AlGaBaTe$_{4}$, film, in (100) orientation,, approximately 8 Å thick, indexed in the unit cell of the ordered structure by r2SCAN meta-GGA => VBM depth below vacuum 5.74 eV
NbRh5 (Cmmm), (100) surface, 3.8 Å film by HSE06 hybrid DFT (remark: doubtful: it includes the strain energy of another functional's geometry) => surface energy σ 2.77 J m-2
PdZrAs (P31m) by HSEsol => DOS within ~0.4 eV of E$_{F}$ 0.507 states/eV per atom
Hf2Ta3Nb2C7 (R-3m), Si substituting for C (next to 3 Nb and 3 Ta), 4.76% Si by r2SCAN meta-GGA => DOS within ~0.4 eV of E$_{F}$ 0.295 states/eV per atom